DFT results

We ran r2SCAN meta-GGA on ScVGe (I4/mmm) and found that its atomic volume is 17.7 Å³/atom.
We ran r²SCAN+rVV10 on Cs2PtAs2S6 (P-3) and found that its theoretical direct band gap with SOC is 1.44 eV.